{"compound": "Co4AgGa5", "space_group": "P4/mmm", "method": "r2SCAN", "remark": "metallic, and in good metals electrons carry most of the heat", "Pugh's ratio B/G": 2.51, "longitudinal speed of sound [km/s]": 4.99, "vt [km/s]": 2.54, "average acoustic velocity [km/s]": 2.85, "Debye temperature (ΘD) [K]": 364, "amorphous limit of the lattice thermal conductivity [W/(m K)]": 1.0}
{"compound": "NbWMo", "space_group": "I4mm", "method": "r2SCAN", "real part of the relative permittivity at 633 nm": -1.6, "ε″(633 nm)": 25}
{"compound": "RbCON4H", "space_group": "P-1", "method": "HSE06", "computed minimum vertical gap between the valence and conduction bands [eV]": 5.22, "computed Eg (with SOC) [eV]": 5.21}
{"compound": "Zr2BS", "space_group": "P63/mmc", "method": "r2SCAN", "interband ε2 at 0.5 eV": 1.9, "interband ε2 at 0.75 eV": 2.6, "interband ε2 at 1 eV": 4.3, "interband ε2 at 1.25 eV": 11, "interband ε2 at 1.5 eV": 17, "interband ε2 at 2 eV": 13}
{"compound": "C6H18F4GeP2", "space_group": "P21/c", "method": "r2SCAN+rVV10", "computed energy band gap [eV]": 5.91}
{"compound": "Ca3Ni4In7", "space_group": "C2/m", "method": "r2SCAN", "interband ε2 at 0.5 eV": 94, "interband ε2 at 0.75 eV": 59, "interband ε2 at 1 eV": 42, "interband ε2 at 1.25 eV": 31, "interband ε2 at 1.5 eV": 25, "interband ε2 at 2 eV": 17}
{"compound": "(H3O)C2O2Cl2F·5H2O", "space_group": "P-1", "method": "HSE06", "computed energy band gap [eV]": 6.54}
{"compound": "TiV2Rh9", "space_group": "P4/mmm", "method": "r2SCAN", "average Bader charge of Ti [e]": 1.56, "average Bader charge of V [e]": 1.30, "average Bader charge of Rh [e]": -0.46}
{"compound": "La6P3TeSe2", "space_group": "C2/m", "method": "r2SCAN+rVV10", "average Bader charge of La [e]": 1.62, "average Bader charge of P [e]": -1.86, "average Bader charge of Te [e]": -1.33, "average Bader charge of Se [e]": -1.42}
{"compound": "Rb2TlSbF6", "space_group": "R3", "method": "r2SCAN shifted to the HSE06 gap", "direct absorption onset at α = 1 μm⁻¹ [eV]": 5.37, "computed onset energy in excess of the band gap Eg [eV]": 0.38, "direct absorption onset at α = 10 μm⁻¹ [eV]": 5.63, "direct absorption coefficient at 589 nm [per μm]": 0.00, "ideal solar conversion efficiency of a 0.5 micron thick PV cell without phonon-assisted absorption [%]": 0.0}
{"compound": "(N2H5)4(P4O12)", "space_group": "P-1", "method": "r2SCAN+rVV10", "density of states effective mass for electrons [m_0]": 0.89, "effective DOS Nc (T = 300 K) [per cm³]": 2.1e+19, "energy separation between the two lowest conduction bands [eV]": 1.37, "hole mass [m_0]": 11, "hole DOS mass mdh [m_0]": 9.3, "effective density of states in the valence band at 300 K [per cm³]": 7.2e+20}
{"compound": "ordered SnTe0.75Se0.25", "space_group": "P2/c", "method": "r2SCAN+rVV10", "density of states at the Fermi level [per eV per atom]": 0.004}